In4As2NP (Cm) by HSE06 → In4N3P–In4As3P mixing energy (Cm endmembers as reference) 98.03 meV atom⁻¹